{"formula": "RbAgF5", "sg": "C2/m", "xc": "r²SCAN+D3(BJ)", "average volume per atom [Å^3/atom]": 15.5}
{"formula": "CuAgAl2Br8", "sg": "C2", "xc": "r²SCAN+D4", "max. Γ phonon freq. (computed cell) [cm-1]": 407.6}
{"formula": "ZrVP", "sg": "P-62m", "xc": "PBEsol+SOC", "density of electronic states g(E) within roughly 0.2 eV on either side of the Fermi level [states/eV per atom]": 0.784, "maximum spin magnetic moment on a single atom [μB]": 0.873, "largest orbital moment magnitude on any atom [μB]": 0.003}
{"formula": "TiGaB", "sg": "P-6m2", "xc": "PBEsol+DMFT", "maximum dynamically screened moment of a d shell in the paramagnetic state [μB]": 0.058, "largest unscreened (instantaneous) d-shell local moment [μB]": 1.606, "mass enhancement factor": 1.137}
{"formula": "Ti4RuPd", "sg": "P4/mmm", "case": "-3% biaxial strain in the (001) plane, other dimensions held", "xc": "DFT (LDA)", "remark": "doubtful: the average over energy may be far from the value at the Fermi level itself, and can even change the other way", "density of electronic states g(E) within roughly 0.2 eV on either side of the Fermi level [states/eV per atom]": 0.671}
{"formula": "Rb6OTe2", "sg": "P-3m1", "xc": "PBEsol+D4", "Hill shear modulus [GPa]": 10.14, "VRH Young's modulus [GPa]": 25.34, "C11 [GPa]": 31.91, "C12 [GPa]": 8.11, "C13 [GPa]": 10.83}
{"formula": "ZrSSe", "sg": "P-3m1", "xc": "rVV10", "average volume per atom [Å^3/atom]": 24.5}
{"formula": "BeZn2S2Se", "sg": "P3m1", "xc": "DFT-HSE06", "remark": "doubtful: it includes the strain energy of another functional's geometry", "E_form [eV atom⁻¹]": -0.91}
{"formula": "Y3Ru2Ni", "sg": "P4/mmm", "case": "(110) in-plane biaxial strain of +1%", "xc": "DFT-r2SCAN", "density of electronic states g(E) within roughly 0.2 eV on either side of the Fermi level [states/eV per atom]": 0.426, "elastic strain energy [meV/atom]": 2.108, "mean in-plane stress σ∥ (positive = tensile) [GPa]": 1.658}
{"formula": "Sr2CdO3", "sg": "I4/mmm", "xc": "DFT-HSE06", "E_form [eV atom⁻¹]": -2.20}
{"formula": "BeHgZnTe3", "sg": "Imm2", "xc": "MS0", "average volume per atom [Å^3/atom]": 28.1}
{"formula": "Cu2Al2SeS3", "sg": "C2", "xc": "PET-OMAD-S (machine-learned potential)", "remark": "without LO-TO splitting", "ω_max(Γ) [cm-1]": 426}
{"formula": "LiLa2AuO2Se2", "sg": "P-4m2", "case": "(001) in-plane biaxial strain of +2.4%", "xc": "DFT-r2SCAN", "unit-cell parameter a [angstrom]": 4.223, "c-axis length [angstrom]": 8.860, "density ρ [g/cm^3]": 7.059, "average distance from each atom to its closest neighbor [angstrom]": 2.538, "shortest Li–neighbor distance in the first coordination shell [angstrom]": 2.667, "longest Li bond length in the first coordination shell [angstrom]": 2.986}
{"formula": "Mg3Cu2In", "sg": "P4/mmm", "xc": "DFT-PBEsol", "density of electronic states g(E) within roughly 0.2 eV on either side of the Fermi level [states/eV per atom]": 0.332}
{"formula": "CoIrGe2", "sg": "Pmc21", "xc": "SevenNet-l3i5 (machine-learned potential)", "wavenumber of the lowest-lying optical phonon at the Brillouin zone centre (negative if imaginary) [cm-1]": 85.47}
{"formula": "SrCuO2", "sg": "P4/mmm", "case": "on the lattice of SrAgO2", "xc": "PBEsol+DMFT", "maximum dynamically screened moment of a d shell in the paramagnetic state [μB]": 0.040, "largest unscreened (instantaneous) d-shell local moment [μB]": 0.541, "mass enhancement factor": 1.040}
{"formula": "TiP-type zirconium monoarsenide", "case": "pressurized to 2.5 GPa", "xc": "LDA (VWN)", "density of electronic states g(E) within roughly 0.2 eV on either side of the Fermi level [states/eV per atom]": 0.318}
{"formula": "HgZn2S3", "sg": "R3m", "xc": "mTASK", "harmonic average of the effective mass of holes over crystal directions [m0]": 0.556}
{"formula": "ordered Zn0.4Hg0.6Te", "sg": "I-4m2", "xc": "PET-OMAD-S+D3(BJ) (machine-learned potential)", "wavenumber of the lowest-lying optical phonon at the Brillouin zone centre (negative if imaginary) [cm-1]": 10.81}
{"formula": "FePdCu2", "sg": "P4mm", "case": "ε_[100] = -2%, uniaxial", "xc": "EAM (force field)", "elastic strain energy [meV/atom]": 0.570, "σ_uniaxial (tensile > 0) [GPa]": -0.802}
{"formula": "Hf3TaNb2Au2", "sg": "I4mm", "xc": "PET-OMat-S (machine-learned potential)", "E_form [eV atom⁻¹]": -0.25}
{"formula": "InB3Sb2As2", "sg": "Amm2", "xc": "OFR2", "density of electronic states g(E) within roughly 0.2 eV on either side of the Fermi level [states/eV per atom]": 0.175}
{"formula": "Cu2InN", "sg": "R-3m", "xc": "DFT-HSE06", "density of electronic states g(E) within roughly 0.2 eV on either side of the Fermi level [states/eV per atom]": 0.328, "average Fermi velocity [10⁵ m/s]": 7.878}
{"formula": "GaO", "sg": "Imm2", "xc": "PET-OMAD-S (machine-learned potential)", "remark": "without LO-TO splitting", "ω_max(Γ) [cm-1]": 606}